DFT results

Q: What does rVV10 give for C6H2F2N2O in P212121?
A: The incompressibility is 13 GPa.

Task: estimate the r2SCAN result for VNbLi2S4 in P-6m2 (using the Li2NbVSe4 cell parameters).
Answer: incompressibility 43 GPa

Q: What does PBEsol give for CuGa2PS2 in I-4m2?
A: The incompressibility is 86 GPa.

Q: What does PBEsol give for Ba2PtCuAl4 in Amm2?
A: The incompressibility is 54 GPa.

Experimentally, SnS2 (berndtite, P-3m1) has a bulk modulus of 29 GPa (single crystal, linear P-V fit to 5 GPa, static compression).
Task: estimate the rVV10 result for SnS2 in P42/nmc.
Answer: incompressibility 31 GPa

Q: What does SevenNet-0 (machine-learned potential) give for BaHOI in P63mc?
A: The incompressibility is 23 GPa.

Task: estimate the PBEsol result for Zn4O3Te in I-42m.
Answer: incompressibility 104 GPa

Q: What does PBEsol give for Pd8Ta in I4/mmm?
A: The incompressibility is 216 GPa.

Q: What does rev-vdW-DF2 give for MnSrCl4 in P2/m (using the CaMnCl4 cell parameters)?
A: The incompressibility is 28 GPa.

Q: What does N12 give for ZnY2GeN4 in I-42m?
A: The incompressibility is 126 GPa.

Task: estimate the PET-OMat-S (machine-learned potential) result for In7P2As3Sb2 in Cm.
Answer: incompressibility 46 GPa

Q: What does PBEsol give for Al2Cr3MoC2 in P3m1?
A: The incompressibility is 203 GPa.

Q: What does PBEsol give for Mn2HfTeO8 in Cmmm?
A: The incompressibility is 206 GPa.

Q: What does EAM (force field) give for Au2Ag5 in I4/mmm?
A: The incompressibility is 111 GPa.

Task: estimate the HSE06 result for Ni2Mo3Ru3 in P4mm (using the W3Mo3Ni2 cell parameters).
Answer: incompressibility 196 GPa

Q: What does EAM (force field) give for Cu7Ni5 in P3m1?
A: The incompressibility is 154 GPa.

Task: estimate the PET-OMat-S (machine-learned potential) result for NiRh2Se6 in C2/m.
Answer: incompressibility 83 GPa

Task: estimate the HSE06 result for NiPt2Sc in I4/mmm (remark: doubtful).
Answer: incompressibility 179 GPa

Q: What does PET-OMAD-S (machine-learned potential) give for TiPd2Al in P63/mmc?
A: The incompressibility is 156 GPa.

Task: estimate the PET-MAD-S 1.6 (machine-learned potential) result for Mg4Pd3Au in R-3m.
Answer: incompressibility 90 GPa

Q: What does SevenNet-l3i5 (machine-learned potential) give for NiZrMg in P-62m (remark: doubtful: it relaxed to a cell whose proportions differ from the given one's by over 8%)?
A: The incompressibility is 110 GPa.

Q: What does SevenNet-l3i5 (machine-learned potential) give for Ga6NP4As in P3m1?
A: The incompressibility is 75 GPa.

Q: What does PBEsol give for CrCoPd6 in P4/mmm (remark: not the ground state)?
A: The incompressibility is 194 GPa.

Q: What does rev-vdW-DF2 give for Al2Mg2S3Te2 in P-3m1?
A: The incompressibility is 36 GPa.